Computed values

Formula  Symmetry  System  Method  Remark  Result
C2H4(ads) on CH-precovered Ir(111) with a CH areal density of 7.8 × 10^14 cm⁻²  -  1.03 nm² cell  RPBE//rev-vdW-DF2  the same calculation in rev-vdW-DF2 missed its lab check on clean surfaces  adsorption energy E_ads (negative = bound) 0.05 eV; E_ads − E_ads(clean surface), positive if weaker 0.66 eV
monoclinic ZrO2  No. 14  S_O, on the O site with 3 Zr neighbours at a mean 2.09 Å, net spin 1 μB at charge +1 and 0 μB at charge 0  HISS  it has rearranged away from the named sites; one charge is never the lowest (negative U); such values missed their lab check  relaxation energy in charge state +1, from the equilibrium geometry of charge state 0 1.13 eV; Huang-Rhys parameter for charge state +1, from the relaxed geometry of charge state 0 29; effective phonon frequency ħΩ for charge state +1 in the +1/0 configuration coordinate diagram 33 meV; relaxation energy in charge state 0, from the equilibrium geometry of charge state +1 1.57 eV; Huang-Rhys parameter for charge state 0, from the relaxed geometry of charge state +1 38; effective phonon frequency ħΩ for charge state 0 in the +1/0 configuration coordinate diagram 38 meV
Si-terminated C54-TiSi2(111) surface with one Si atom at 0.6 Å depth replaced by Mg  -  axes a < b < c, Mg relaxes off the site  rev-vdW-DF2  this method missed its lab check on pure metals; the clean surface is partly reconstructed  Mg_Si defect formation energy with chemical potentials from solid Mg and solid Si 0.65 eV; segregation energy E_seg with respect to the same type of site at a depth of 4.4 Å (negative if this site is favoured) -0.70 eV
monoclinic Ga2O3  -  interstitial Cl (Cl_i) diffusion, path: the lowest for long-range travel along one line, charge +1  PBEsol  a rival form or path lies close; not checked against measurements  lowest principal component of the activation elastic dipole tensor, transition state minus the orientation average of the ground state (positive if the crystal expands) -7.5 eV; second-largest eigenvalue of the migration dipole tensor P_sad − ⟨Pgs⟩, ground state averaged over its orientations, positive sign for dilation -5.7 eV; maximum eigenvalue of the elastic dipole difference P_saddle − ⟨Pgs⟩, with ⟨ ⟩ the average over orientations (positive = expansive) 2.6 eV
gaseous MoCp2Cl2⁺  -  doublet, cation of: dichlorobis(cyclopentadienyl)molybdenum  ωB97X-D3(BJ)  -  smallest molybdenum–carbon internuclear separation (central atom to ligand) 2.309 Å; maximum centre-to-ligand Mo–C distance 2.363 Å; distance from the molybdenum centre to a ligand chlorine atom 2.345 Å; Cl-Mo-Cl bond angle 88 °; Cl–Mo–Ct angle (Ct = cyclopentadienyl centroid) 106 °; angle between the Mo–Cp centroid vectors 135 °
interstitial O in amorphous In-Ga-O with an In/Ga atomic ratio of 2/1  -  at a site where it rests at charge 0 as a peroxide ion, with O bonded to In at 2.18 Å, In at 2.23 Å, In at 2.26 Å, and O bonded to In at 2.17 Å, In at 2.43 Å, In at 2.56 Å  HSE06  a learned potential made the glass; not checked against measurements, and a related check on crystals missed; the RPA puts such levels lower in energy; one site in one model  transition level (0/2-) below Ec 0.77 eV
initially clean (100) surface of TiN after 1.4 N per nm² have each been replaced by 3 Cl  -  reaction N(surface) + 3 HCl(g) → 3 Cl(surface) + NH3(g), 0.71 nm² cell  RPBE//r2SCAN+rVV10  not checked against measurements  mean reaction energy between zero coverage and this coverage -2.62 eV
amorphous Al2O3 film between (0001)-oriented ruthenium electrodes  -  O atom (bonded to 3 Al at 1.78 to 1.91 Å; 5.0 Å into the amorphous Al2O3 from the electrode's outer plane) in a stack  LAK ΔSCF on r2SCAN geometries  atoms' shifts narrowly missed their lab check; one small model of the interface; the stack has a lower, rebuilt form; the shift's zero is unsure by a few tenths of an eV  O 1s BE shift (reference: mean peak position in amorphous Al2O3, 3–5.5 Å from the metal) -0.34 eV
amorphous oxide of Ga and Zn in the atomic ratio 1:2  -  Zn atom (bonded to 4 O; 3.85 Å from the defect) at interstitial H (charge -1; as a hydroxyl; nearest metals Zn at 2.4 Å, Ga at 2.4 Å, Zn at 2.4 Å, Zn at 2.7 Å and Zn at 2.7 Å)  LAK on r2SCAN geometries  such values missed their lab check; a learned potential made the glass; metals trap two of the electrons, and in HSE06 such forms are almost never as stable as charge +1  ⁶⁷Zn quadrupole coupling constant (C_Q) 33.8 MHz
Si on the Mo site at the (114)[1-10] symmetric tilt grain boundary in C11b MoSi2  -  one antisite atom per 0.81 nm²  RPBE  not checked against measurements; the fracture surfaces are metastable  Rice-Wang change in work of separation per antisite atom, with the antisite atom at its most stable site on either fracture surface (negative = embrittling) -3.30 eV
Pd interstitial in a-Ta50Si20N30  -  relaxed from the largest voids, mean over sites  r²SCAN  this method missed its lab check; a learned potential made the glass; the glass settled further at some sites; single hops understate the barrier to diffusion  smallest single-jump activation barrier 1.56 eV; solution energy at the saddle point of the lowest-barrier hop, relative to bulk Pd 1.37 eV
gaseous Si2H3  -  name: disilenyl radical  binary-encounter-Bethe (BEB) theory on Hartree-Fock orbitals with an ωB97M-V threshold  not checked against measurements  ⟨σ_ion v⟩ for Maxwellian electrons at kT_e = 2 eV 7.2e-16 m³/s; ⟨σ_ion v⟩ for Maxwellian electrons at kT_e = 3 eV 4.4e-15 m³/s; ⟨σ_ion v⟩ for Maxwellian electrons at kT_e = 5 eV 2.2e-14 m³/s; ⟨σ_ion v⟩ for Maxwellian electrons at kT_e = 10 eV 8.6e-14 m³/s
amorphous ZrO2 layer between (001)-oriented TiN electrodes with an additional 5.2 oxygen atoms per square nanometre  -  N atom (bonded to 5 Ti at 2.07 to 2.25 Å; in the electrode's outer plane) in a stack  r²SCAN  one small model of the interface  Bader charge on N in the ground state -1.66 e
a-Al2O3 (7.2 OH/nm²)  -  reaction O-H* + MoCl5 → O-MoCl4* + HCl at a full inhibitor layer of 1,2,4-triazole (bound by triazole + OH* → C2H2N3* + H2O; 2.7 per nm²), less one molecule per cell,, 1.11 nm² cell, gas at 10 Pa  transition-state theory on rev-vdW-DF2//r2SCAN+rVV10  not checked against measurements; one patch of a glass that a learned potential made; the slab has a lower form; with estimated vibrations  activation energy for reaction out of the adsorbed state from the Arrhenius equation at 400 °C 0.55 eV; log10 of the first-order rate constant for reaction of the adsorbed species, in s⁻¹, at 400 °C 9.1; log10 of the back-reaction rate constant in s⁻¹ at 400 °C 8.0; base-10 logarithm of the reactive sticking coefficient, 400 °C 0.0
SiO2(101) (α-cristobalite) with a surface hydroxyl density of 4.9 nm⁻² in the form of single silanols  -  etch step (*CH2)2(*O)SiF + H(g) → (*CH2)(*O)SiF• + *CH3 (H• breaking the Si-C back bond, from the C side; CH2 in place of two of the site's O neighbours), 1.63 nm² cell  transition-state theory on ωB97M-V//r2SCAN+rVV10  r2SCAN+rVV10 missed its lab check on barriers; semilocal DFT tends to lower or remove radicals' barriers  base-10 logarithm of the forward rate per unoccupied site in s⁻¹, from the gas at 1 Torr, 25 °C -20.4; base-10 logarithm of the forward rate per unoccupied site in s⁻¹, from the gas at 1 Torr, 250 °C -9.5; base-10 logarithm of the forward rate per unoccupied site in s⁻¹, from the gas at 1 Torr, 600 °C -3.6
monoclinic Hf0.5Zr0.5O2, space group P21/c, doped with gallium (6.25% of cation sites) and containing 1.56% compensating oxygen vacancies  -  clamped to the polar phase's (111) plane at +2% biaxial strain, in its own lowest orientation, one quasi-random Hf15Zr15Ga2O63 cell  HSE06 on r2SCAN+rVV10 geometries  not checked against measurements  energy of the highest filled state with respect to the polar Pca2_1 film's, with the anions as the alignment reference -0.12 eV; conduction band minimum relative to that of the polar Pca21 film (aligned at the anions) 0.14 eV
amorphous SiOCN with 11% H (modelled as Si40O40N18C10H14)  -  one He atom, at one cell's lowest site, centred 2.88 Å from the nearest atom of the undisturbed glass, closest contact He to H 2.87 Å  rev-vdW-DF2 on r2SCAN+rVV10 geometries  not checked against measurements; the glass is a bond-switching model  dissolution energy (referenced to the free gas, negative if favorable) -0.06 eV
w-AlN with 6.25% O on the anion sublattice and 2.08% compensating vacancies on the cation sublattice  -  stress-free, Al47N45O3 cell  HSE06  -  longitudinal wave velocity along the c axis at constant electric displacement 10.93 km s⁻¹
non-crystalline In–Ga–Zn oxide with [In]:[Ga]:[Zn] = 10:1:1  -  O atom (bonded to 3 In; 3.46 Å from the defect) at an O vacancy holding one H (charge +1; as H on metal; the missing O was bonded to 3 In and 1 Zn; nearest metals In at 2.1 Å, In at 2.2 Å, Zn at 2.4 Å, In at 2.8 Å and In at 3.4 Å)  r²SCAN  such values missed their lab check; a learned potential made the glass; the sign means little, as η is near 1  ¹⁷O QCC (C_Q) -2.48 MHz; η (EFG) 0.93
solid Ir(C7H5O2)(CO)2 (C7H5O2 has SMILES O=c1cccccc1[O-])  -  molecular crystal, space group P21/c, 4 formula units per primitive cell, hypothetical packing copied from the Rh analogue  rev-vdW-DF2  this method missed its lab check on differences between like compounds; this functional's sublimation energies depend on the pseudopotentials  magnitude of the static lattice energy (vibrations neglected) 114.8 kJ mol⁻¹; approximate solid-to-gas enthalpy change at 298 K (static energy change − 2RT) 109.8 kJ mol⁻¹; crystal dissociation energy into unrelaxed monomers 116.8 kJ mol⁻¹; energy change upon gas-phase geometry optimization of a molecule extracted from the crystal -2.0 kJ mol⁻¹
H-terminated Si(100)-(2×1) (one H per dimer atom)  -  surface Si atom (bonded to H and 2 Si, and to Si of the adsorbate; 0.1 Å above the adsorbate-free surface's top heavy atom; one of 2 alike) beside reacted SiH2 (inserted into a surface Si-Si bond), coverage 0.85 per nm²  r2SCAN ΔSCF on r2SCAN+rVV10 geometries  its lab check passed, but had no case like this; other products may be lower  Si 2p3/2 core-level binding energy (CLBE, from the surface's pre-adsorption vacuum level, aligned to one measured peak) 104.13 eV; XPS chemical shift of Si 2p3/2 from the substrate component 0.28 eV; initial-state contribution to the substrate-referenced silicon 2p3/2 binding-energy shift -0.10 eV; final-state contribution to the Si 2p3/2 core-level shift relative to the substrate peak 0.38 eV
gaseous H2O  -  name: water  ωB97M-V//ωB97X-D3(BJ)  -  vertical IP 12.65 eV
gaseous RhCp(CO)(PH3)  -  name: carbonyl(cyclopentadienyl)(phosphine)rhodium  ωB97M-V//ωB97X-D3(BJ)  -  proportion of the additional electron's orbital in the relaxed negative ion not described by the free atoms' occupied shells 5 %; rms radius of the added electron's orbital at the anion equilibrium geometry 2.3 Å
Zr-doped InGaZnO4 (R3m, 11.1% of Ga sites substituted, 1.4×10²¹ cm⁻³)  -  crystal with Ga and Zn in separate layers, periodic array of neutral dopants, at the undoped r2SCAN lattice, no spin-orbit coupling  HSE06 on r2SCAN geometries  not checked against measurements  doping-induced valence band edge shift (aligned at the host cores) -0.052 eV; band-unfolding weight of the VBM state 95 %; zirconium character of the valence band edge 0.2 %; host-core-aligned shift of the conduction band minimum (CBM) with doping -0.079 eV; spectral weight retained by the conduction band edge 96 %; proportion of the CBM wavefunction residing on Zr 0.9 %